First-principles data

GGA-PBEsol gives Hf4NiSi (No. 124) an energy of formation of -0.5 eV/atom.
r²SCAN gives SrCuSb (No. 194) an energy of formation of -0.8 eV/atom.
r²SCAN gives CoTeBr (C2/m) (remark: doubtful: it includes the strain energy of another functional's geometry) an energy of formation of -0.4 eV/atom.
MACE-MPA-0 (machine-learned potential) gives TaW4Mo (No. 11) an energy of formation of -0.1 eV/atom.
r2SCAN+D3(BJ) gives a sheet of Ti2Sn2SSe7 (Cm) (1 layer) an energy of formation of -0.7 eV/atom.
GAM gives Ca2ZrSnP3N (No. 6) an energy of formation of -0.4 eV/atom.
HSE predicts that PtAl4Si (No. 166) (remark: doubtful: it includes the strain energy of another functional's geometry) has an energy of formation of -0.5 eV/atom.
HSE predicts that Ca4BiTe2I (I4/mmm) has an energy of formation of -1.6 eV/atom.